CH2CHCCH2O adsorbate on Ru(10-11) by rev-vdW-DF2 => nearest-neighbour C_ads–Ru_surf distance 2.05 Å, nearest-neighbour H_ads–Ru_surf distance 1.91 Å, nearest-neighbour O_ads–Ru_surf distance 2.08 Å, length of the C–H bond in the adsorbed state 1.17 Å, largest C-C bond length inside the adsorbate 1.51 Å, length of the C–O bond in the adsorbed state 1.44 Å
β-Si3N4(0001) with 6.0 NH2 per nm² and 6.0 NH per nm², after exchanging 2.0 NH2 per nm² for Br, 1.50 nm² cell by HSE06//r2SCAN+rVV10 => energy of the highest occupied electronic state in the slab's upper half, with the vacuum level at zero -5.87 eV, LUMO level of the upper half of the slab relative to vacuum -0.81 eV
Sc-substituted polar orthorhombic HfO2 with Sc on 6.25% of cation sites and 1.56% of the O sites vacant to compensate it, (001) film at +1% biaxial strain, one quasi-random Hf30Sc2O63 cell, single domain, axis 1 the long one and 3 along the polarization as counted from fluorite by DFT (LDA) (remark: not checked against measurements) => piezoelectric modulus d33,f of a laterally clamped film along the surface normal -4.14 pm/V
gas-phase reaction HCl + cyclo[OSiH2OSiH2OSiH2OSiH2] → HOSiH2OSiH2OSiH2OSiH2Cl, second reactant: a molecular model of a siloxane ring of four Si; surface modeled: silica by ωB97X-D3(BJ) => Hirshfeld partial charge on Si at the reaction center of the product 0.42 e
Sn–O bond cleavage in Sn(CH3)(OH)2-OSn(OH)2CH3 (tin-oxo photoresist cluster model) by H2SO4 in aqueous solution, 3 further explicit waters, etchant at 1 mol/L, its parts already together, a path on which the metal first binds the new group by ωB97M-V/SMD//B3LYP-D4 (remark: this method missed its lab check; the change with temperature is unreliable; the metal has fewer neighbors than in many solids, so may react far more easily than its film; the metal may hold too few waters; ωB97M-V's barriers on metals are below measured ones; forms with a further bridge, which can be much lower, were left out) => free energy of activation ΔG_act (80 °C, max. rise from reactants or any prior minimum) 31.7 kJ mol⁻¹, per-bond log10 TST rate (rate in s⁻¹) for 1 M preassociated etchant at T = 80 °C 8.2, free energy of activation ΔG_act (160 °C, max. rise from reactants or any prior minimum) 33.4 kJ mol⁻¹, per-bond log10 TST rate (rate in s⁻¹) for 1 M preassociated etchant at T = 160 °C 8.9
F interstitial in amorphous In-Ga-Zn-O (In:Ga:Zn = 1:1:4), at a site where it rests at charge -1 as a fluoride ion, with F bonded to Zn at 2.24 Å, In at 2.28 Å, In at 2.32 Å, In at 2.59 Å, Fermi level at the conduction band minimum, against ½F2 by HSE06 (relaxed in HSE06) (remark: a learned potential made the glass; not checked against measurements; one site in one model) => E_form, charge state -1 -3.02 eV
molybdenum phosphide (MoP) in #187, self-supporting film (orientation (0001), thickness 1.75 nm), 11 atomic layers, both faces Mo-terminated, with 5.5 N atoms/nm² adsorbed in an ordered layer on the top face, 300 K, current along [1-100] by PBEsol + non-self-consistent spin-orbit coupling on rescaled r2SCAN geometries (remark: not checked against measurements) => ballistic conductance per unit width 10.6 G₀/nm, ballistic conductance normalised to cross-sectional area 0.474 ×10¹⁵ S/m², area-normalized ballistic conductance relative to bulk 0.765, (σ/τ)/(σ/τ)_bulk at equal constant τ 0.406, ballistic conductance normalised by that of the bare film for the same transport direction 0.763
reaction MoH2Cp2(g) + 2 SiHCl3(g) + 2 H2(g) → MoSi2(s) + 2 CpH(g) + 6 HCl(g) by CCSD(T) with measured sublimation enthalpies and rev-vdW-DF2's formation energy of the solid => ΔH(298 K) of reaction 2.75 eV
amorphous InGaZnO4 of low density (5.24 g/cm³), Ga atom (bonded to 4 O at 1.82 to 1.87 Å) (the 2nd highest in coupling of 3 such), defect-free, quenched sample 4 by DFT (r2SCAN) (remark: such values missed their lab check; a learned potential made the glass) => NQCC C_Q for Ga-71 13.9 MHz, quadrupole asymmetry parameter η 0.60
amorphous oxide with a metal composition of In:Ga:Zn = 2:1:3, O atom (bonded to 3 In and 1 Zn; 2.45 Å from the defect) at an O vacancy holding one H (charge -1; as H on metal; the missing O was bonded to 1 In and 2 Zn; nearest metals Zn at 1.9 Å, Zn at 2.2 Å, In at 2.4 Å, In at 2.8 Å and Zn at 3.1 Å) by DFT (r2SCAN) (remark: such values missed their lab check; a learned potential made the glass; it may ionize in a larger cell; metals trap two of the electrons, and in HSE06 such forms are almost never as stable as charge +1) => ¹⁷O quadrupole coupling C_Q (eQV_zz/h) 2.95 MHz, quadrupole asymmetry parameter η 0.59
isolated neutral Ca–Te atom pair, lowest electronic state found, relative to the separate atoms by scalar-relativistic ωB97M-V (remark: not checked against measurements) => E_int at R = 2 Å 2.451 eV, E_int at R = 2.2 Å -0.617 eV, E_int at R = 2.4 Å -1.992 eV
clean (10-10) surface of AlN, Cl atom (bonded to Al, and to Al of the surface) of intact adsorbed AlMe2Cl, coverage 1.08 per nm² by r2SCAN ΔSCF on r2SCAN+rVV10 geometries (remark: not checked against measurements; at best metastable, as a reacted form is lower) => core-level Cl 2p3/2 binding-energy shift (relative to Cl bonded to Al in gaseous AlMe2Cl) -0.53 eV, initial-state part of the Cl 2p3/2 shift (relative to Cl bonded to Al in gaseous AlMe2Cl) 1.03 eV, final-state (screening) part of the Cl 2p3/2 shift (relative to Cl bonded to Al in gaseous AlMe2Cl) -1.56 eV
initially bare NiAl(110), after adsorbing 26.0 H per nm², 0.92 nm² cell by r2SCAN+rVV10 (remark: a rebuilt layer, which a real surface needn't reach; from a provisional projection) => mean H-Al ICOHP (added H bonded to 1 Al and 1 Ni) -3.24 eV, mean H-Al bond order ICOBI (added H bonded to 1 Al and 1 Ni) 0.42, mean H-Ni ICOHP (added H bonded to 1 Al and 1 Ni) -1.68 eV, mean H-Ni bond order ICOBI (added H bonded to 1 Al and 1 Ni) 0.23
an isolated pair of neutral Tc and Pb atoms, lowest electronic state found, head-on collision, by centre-of-mass energy by scalar-relativistic MP2 (remark: not checked against measurements; lacks spin-orbit coupling, which matters here) => distance of closest approach at 10 eV 1.770 Å, distance of closest approach at 100 eV 1.256 Å
bare W(110) surface, ordered monolayer of the sulfonic acid C12H26O3S (R-SO3H → RSO3* + ½ H2, R = dodecyl), 3.54 molecules per nm², 1 per cell by r2SCAN+rVV10 on rev-vdW-DF2 geometries (remark: this kind of calculation missed its lab check; such changes were mostly too negative) => change in work function after coating (Δφ) -3.26 eV
gaseous AsOF3, name: trifluorooxoarsenic by ωB97M-V//ωB97X-D3(BJ) => contribution of oxygen 2p atomic orbitals to the molecular orbital that loses an electron on vertical ionization 86 %, contribution of fluorine 2p atomic orbitals to the molecular orbital that loses an electron on vertical ionization 6 %, contribution of arsenic 4p atomic orbitals to the molecular orbital that loses an electron on vertical ionization 5 %, r_rms of the orbital vacated on vertical ionisation 1.1 Å
clean Mo(110) surface, MoCl5 adsorbed on a full inhibitor layer of trichloro(propyl)silane (bound by Si(nPr)Cl3 → SiC3H7* + 3 Cl*; 2.0 per nm²), 1.54 nm² cell, gas at 10 Pa by transition-state theory on rev-vdW-DF2//r2SCAN+rVV10 (remark: not checked against measurements; the inhibitors move aside, over an unknown barrier; with estimated vibrations) => lg θeq for molecular adsorption at 400 °C, with no reactions considered -2.1
unsupported (111) nanosheet comprising 3 cationic layers of orthorhombic Pca21-HfO2, polar axis c, bare by HSE06 on r2SCAN+rVV10 geometries (remark: not checked against measurements; the k-mesh can miss a band edge) => Eea relative to the bulk conduction-band edge (positively polarised face) 1.37 eV, EA (bulk band edge, negative polar face) 2.63 eV
wurtzite Al0.75Sc0.25N containing 16.7 at.% gallium relative to total cations, (0001) film at -1% biaxial strain, one quasi-random Al28Sc12Ga8N48 cell by DFT (LDA) (remark: not checked against measurements) => unit-cell parameter a 3.175 Å, c 5.054 Å
isolated neutral P–Br atom pair, lowest electronic state found, spin-unrestricted by scalar-relativistic PBE0 (remark: unlike r2SCAN's) => number of excess majority-spin electrons at a distance of 0.6 Å 2
HfO2 + 3.12 at.% Al + 3.12 at.% Ta (cation basis), orthorhombic Pbca, antipolar, stress-free, one quasi-random Hf30AlTaO64 cell by DFT-PBEsol (remark: not checked against measurements) => pseudocubic short-axis length 4.979 Å, intermediate edge length of the pseudocubic cell 5.034 Å, longest pseudocubic axis 5.200 Å
Mg-doped rutile TiO2 with 1 Mg replacing Ti and 1 O vacancy per 8 formula units, lowest arrangement found, (101) film clamped to the lattice of IrO2, space group P1 by r2SCAN+rVV10 (remark: not checked against measurements; for one orientation of the dopants) => oxygen character of the valence-band-edge states 0.98, CBM Ti fraction 0.94, CBM O fraction 0.06
elementary step TaCl4* + * → TaCl3* + Cl* on TaSi2(10-12) with Si termination by rev-vdW-DF2 (remark: this method missed its lab check) => activation barrier relative to the adsorbed reactant 0.01 eV
amorphous Ga-Zn mixed oxide with a molar Ga-to-Zn ratio of 1:5, Zn atom (bonded to 4 O at 1.91 to 2.13 Å), defect-free, quenched sample 2 by LAK on r2SCAN geometries (remark: such values missed their lab check; a learned potential made the glass) => ⁶⁷Zn C_Q 22.1 MHz